Calculated properties

At the rev-vdW-DF2 level, RuCl2(CO)3 adsorbed on Ru/Si-terminated CsCl-type RuSi(110) precovered with 10.3 H per nm² (0.97 nm² cell) shows an adsorbate Ru–Cl bond length of 2.50 Å.